Simulation summary

Q: What does r2SCAN give for an As substitutional on P (next to 1 Si) in ZrSiP₂ (space group P1, No. 1) (1 out of 14)?
A: The substitution energy E_sub is 0.38 eV.

Task: estimate the PBEsol result for a Mg substitutional on Ge in stannite Cu₂CdGeSe₄ (space group I-42m, No. 121) (1 out of 5).
Answer: substitution energy E_sub -0.92 eV

Q: What does PBEsol give for a Cr substitutional on Li (site 1 of 2) in hexagonal LiO (space group P6₃/mmc, No. 194) (1 out of 36)?
A: The substitution energy E_sub is 1.26 eV.

Q: What does r2SCAN give for a Se substitutional on S (site 2 of 3) in Ba₂Sn₃S₈ (space group C2/m, No. 12) (1 out of 16)?
A: The substitution energy E_sub is 0.17 eV.

Task: estimate the optB88-vdW result for a vanadium substitutional on W in WAl₁₂ (space group Im-3, No. 204) (1 out of 4) (remark: doubtful: it includes the strain energy of another functional's geometry).
Answer: substitution energy E_sub 0.07 eV

Task: estimate the rev-vdW-DF2 result for a Pb substitutional on Ca in CaCuBN (space group P4/nmm, No. 129) (1 out of 8) (remark: doubtful: it includes the strain energy of another functional's geometry).
Answer: substitution energy E_sub 4.44 eV

Task: estimate the r²SCAN+rVV10 result for a Ni substitutional on Mg in zinc blende MgSe (1 out of 27) (remark: doubtful: the run may have ended in a false, metastable or unconverged electronic or spin state).
Answer: substitution energy E_sub 3.43 eV

Task: estimate the r2SCAN result for Zn substituting for Al in ZrIrNiAl (space group F-43m) (1 in 8).
Answer: substitution energy E_sub 0.84 eV